Computed values

r2SCAN run on Sc2AuZn16 [R3m] finished: formation energy = -0.24 eV per atom
r²SCAN0 run on Ca16Zr15TiO48 [P-1] finished: lowest optical vibration at Γ = 71 cm⁻¹, highest vibration at Γ, without the longitudinal shift = 804 cm⁻¹
r2SCAN run on NaTi2(AsO4)3 [R-3c] finished: density = 3.52 g/cm³, energy above competing phases = -11 meV/atom, cohesive energy = 5.02 eV/atom
r2SCAN run on HfVMo [Imma] finished: surface energy of the lowest termination of the easiest face = 2.13 J/m², work function of the lowest termination of the easiest face = 3.77 eV
r2SCAN run on Ag24Sb7PS32 [Cm], (11-1) surface finished: surface energy = 0.29 J/m²
PBE0 run on Ca3PbTi8F40 [Cm] (remark: without LO-TO splitting) finished: highest zone-center phonon frequency = 746 cm⁻¹
DD-RSH-CAM with spin-orbit coupling run on Sr4Al6WO16 [I-43m] finished: computed band gap = 7.73 eV
revTPSS run on Ba2ZnGa [P21/m] finished: net magnetic moment = 0.00 μB per atom
r²SCAN+rVV10 run on Ba6PtTi5O18 [P3m1] finished: volume = 13.2 Å³ per atom
HSE06 run on SbB3O6 [C2] finished: computed band gap = 5.32 eV
r2SCAN run on ZrTi3N4 [R-3m], (01-15)-oriented surface finished: work function = 2.67 eV
r2SCAN run on Sc5Pd2Ga5 [Immm] finished: formation energy = -0.75 eV per atom